Task: estimate the DFT (PBE) result for WMoO6 [Amm2] (at 4.5 GPa).
Answer: wavenumber of the lowest-lying optical phonon at the Brillouin zone centre (negative if imaginary) 52.91 cm-1, average ε∞ 6.017 and static refractive index n(0) averaged over directions 2.453

Task: estimate the PET-OMat-S (machine-learned potential) result for RuNiAl2 [P4/mmm] (-1.5% uniaxial strain along [100], other dimensions held).
Answer: wavenumber of the lowest-lying optical phonon at the Brillouin zone centre (negative if imaginary) 166.3 cm-1

Task: estimate the r2SCAN meta-GGA result for β-Mg3As2 [P-3m1].
Answer: wavenumber of the lowest-lying optical phonon at the Brillouin zone centre (negative if imaginary) 112.8 cm-1

Task: estimate the PET-OMat-S (machine-learned potential) result for CaGa2 [P63/mmc] (+1% biaxial strain in the (0001) plane).
Answer: wavenumber of the lowest-lying optical phonon at the Brillouin zone centre (negative if imaginary) 101.5 cm-1

Q: What does SevenNet-l3i5 (machine-learned potential) give for NaBaZrTaO6 [F-43m]?
A: The wavenumber of the lowest-lying optical phonon at the Brillouin zone centre (negative if imaginary) is -27.04 cm-1.

Task: estimate the DFT (PBEsol) result for RuAl2 [I4/mmm].
Answer: wavenumber of the lowest-lying optical phonon at the Brillouin zone centre (negative if imaginary) 258.3 cm-1

Task: estimate the r2SCAN meta-GGA result for sulvanite Cu3NbS4 (-1% uniaxial strain along [001]).
Answer: wavenumber of the lowest-lying optical phonon at the Brillouin zone centre (negative if imaginary) 57.26 cm-1

Task: estimate the PET-OMat-S (machine-learned potential) result for CoNiCu [I4mm].
Answer: wavenumber of the lowest-lying optical phonon at the Brillouin zone centre (negative if imaginary) 157.8 cm-1

Q: What does DFT (PBE) give for ordered Sc0.5Ga0.5N [R-3m] (on the lattice of ScInN2)?
A: The wavenumber of the lowest-lying optical phonon at the Brillouin zone centre (negative if imaginary) is -101.2 cm-1 and the average ε∞ is 10.42.

Task: estimate the DFT (PBE) result for Cd2HgZnTe4 [P3m1].
Answer: wavenumber of the lowest-lying optical phonon at the Brillouin zone centre (negative if imaginary) 18.98 cm-1

Q: What does MACE-MPA-0+D3(BJ) (machine-learned potential) give for MgGeN2 [R3m] (+1.6% biaxial strain in the (0001) plane)?
A: The wavenumber of the lowest-lying optical phonon at the Brillouin zone centre (negative if imaginary) is 149.5 cm-1.

Task: estimate the DFT (PBEsol) result for TaVC2 [P4/mmm].
Answer: wavenumber of the lowest-lying optical phonon at the Brillouin zone centre (negative if imaginary) 205.7 cm-1

Task: estimate the SevenNet-0 (machine-learned potential) result for O3-NaCoO2.
Answer: wavenumber of the lowest-lying optical phonon at the Brillouin zone centre (negative if imaginary) 134.5 cm-1

Q: What does SevenNet-0 (machine-learned potential) give for Ba2PbSnO6 [P4/mmm]?
A: The wavenumber of the lowest-lying optical phonon at the Brillouin zone centre (negative if imaginary) is -75.84 cm-1.

Q: What does MACE-MPA-0 (machine-learned potential) give for Cu2In2O5 [P63/mmc]?
A: The wavenumber of the lowest-lying optical phonon at the Brillouin zone centre (negative if imaginary) is -173.4 cm-1.

Q: What does DFT (PBEsol) give for AuScSe2 [P3m1] (+2.4% biaxial strain in the (11-20) plane)?
A: The wavenumber of the lowest-lying optical phonon at the Brillouin zone centre (negative if imaginary) is 62.54 cm-1.